First-principles data

According to r2SCAN+rVV10, harmonic, PZO (PbZrO3) (I4/m) has a lowest zone-centre optical mode frequency calculated with r2SCAN (negative if imaginary) of -39 cm-1, a largest vibrational wavenumber at the Brillouin-zone centre (r2SCAN, LO shift omitted) of 770 cm-1, a r2SCAN minimum phonon frequency ω_min over cell-doubling modes (< 0 if imaginary) of -27 cm-1, a max. imag. phonon freq. (r2SCAN, listed as negative, 0 if none) of -39 cm-1 and a maximum phonon frequency (r2SCAN) of 786 cm-1.

At the r2SCAN+D4 level, Sb2TeSe2 (R-3m) (orbitals: Sb Se Te) shows a calculated minimum vertical gap of the isolated monolayer minus its band gap of 0.10 eV, a monolayer ionization potential of 5.62 eV, a vacuum potential step across an isolated monolayer of 0.00 eV, a calculated bandgap difference ΔEg (isolated layer minus bulk crystal) of 0.47 eV and an isolated-layer net areal moment density m/A of 0 μB per nm².

According to r2SCANh, ZrGe8Si15S48 (P1) has a calculated Eg (with SOC) of 2.74 eV, a D_calc of 2.63 g/cm³ and an energy relative to the most stable decomposition products of 83 meV per atom.

At the DFT (r2SCAN) level, Ti2RhAl(2 1 3) surface (I4/mmm) shows a surface energy per unit area of 2.0 J/m².